At the LDA level, cubic CsO4Cl (space group F-43m) (remark: without LO-TO splitting) shows a top zone-centre optical mode of 1096 cm^-1.

At the r²SCAN level, MoO9W2 (space group Cmmm, orthorhombic) (remark: doubtful: it includes the strain energy of another functional's geometry) shows a formation energy from the elements of -2.18 eV/atom.

According to PBEsol, Li9P2N (space group R-3m) (+3% biaxial strain in the (10-10) plane) (remark: doubtful) has a static k value of 12.1.

According to HSE06, LaNaO6Zr2 (space group Fm-3m, cubic) has a calculated VBM–CBM gap of 4.37 eV.

According to PBE0, zinc-blende ZnSe ((111)-plane biaxial strain: -1%) has a calculated direct band gap of 2.693 eV. As measured, unstrained ZnSe (F-43m) has a band gap of 2.58 eV (298 K, direct).

At the r²SCAN level, a sheet of ordered In0.5Ga0.5S (-3% equibiaxial in-plane strain) (remark: doubtful) shows an IP of 6.88 eV.

According to PET-OMat-S (machine-learned potential), CoInSeTe (space group P3m1, trigonal) has a Voigt–Reuss–Hill shear modulus of 16.58 GPa, a Young's modulus (Voigt–Reuss–Hill average) of 42.45 GPa, a C11 of 80.80 GPa, a C12 of 30.90 GPa, a C13 of 18.78 GPa and a C33 of 30.57 GPa.

According to PBE, CrF6HgRb2 (space group Fm-3m, cubic) has a magnetization M of 0.24 μB per atom.

At the PBEsol level, ordered Cd0.2Zn0.8S (space group R3m, rhombohedral) ((0001)-plane biaxial strain: +1.2%) shows an a of 3.889 angstrom, a lattice constant c of 47.17 angstrom, a mass per unit volume of 4.308 g/cm3, an avg. NN distance r_NN of 2.340 angstrom, a shortest center-to-vertex distance in the Cd coordination polyhedron of 2.474 angstrom and a maximum first-shell bond length around cadmium of 2.513 angstrom.

According to PBEsol, SiO2 (silicon(IV) oxide) (space group Pna21, orthorhombic) (+3.6% axial strain in the [001] direction) has an a of 5.055 angstrom, a lattice constant c of 5.212 angstrom, a mass per unit volume of 2.156 g/cm3, an avg. NN distance r_NN of 1.629 angstrom, a shortest center-to-vertex distance in the O coordination polyhedron of 1.629 angstrom and a maximum first-shell bond length around oxygen of 1.632 angstrom. Experimentally, unstrained SiO2 (low-tridymite) has a density of 2.26 g/cm³ (298 K).

According to PBEsol, NaSb (space group P4/mmm, tetragonal) (lattice parameters set to NaPb values) has a N(E) within ~0.2 eV of E_F of 0.348 states/eV per atom and a Fermi-surface average of v_F of 10.96 10⁵ m/s.

According to r²SCAN+rVV10, O6Pb3Se (space group Cmcm, orthorhombic) (under 6 GPa pressure) has a maximum first-shell bond length around selenium of 1.637 angstrom and a volume change of -12.16 %.

At the PBE level, a sheet of Ge5S3Se3Sn (remark: doubtful: the k-points may have missed a band edge, or a crossing of bands) shows an EA of 3.33 eV.

At the MACE-MPA-0 (machine-learned potential) level, HfCoSiGe (space group Pm) shows an average volume per atom of 15.8 Å3/atom.

At the PBEsol level, Ag2HgSn (space group F-43m) shows a formation energy from the elements of 0.10 eV/atom.

According to PBE, AsBaNi2P (space group P4mm, tetragonal) (+0.8% axial strain in the [110] direction) has a magnetization M of 0.09 μB per atom.